Computed values

With DD-RSH-CAM, we obtain for Mo incorporated on the Al sublattice in normal spinel magnesium aluminate (remark: less sure for a partly filled d or f shell; the host's gap may be too wide) a trap level Et − Ev (0/-1) of 8.00 eV and a trap depth Ec − Et (0/-1) of 1.23 eV.
Calculations on Ir adatom on free-standing 1L 1H-MoS2 with one V_Mo point defect (relaxed adsorption geometry) with r²SCAN+rVV10 yield a Bader charge on the Ir atom of 0.47 e, a Hirshfeld spin moment of Ir of 0.68 μ_B, a net spin magnetization of 3 μ_B and a nearest-neighbour Ir–S distance of 2.38 Å.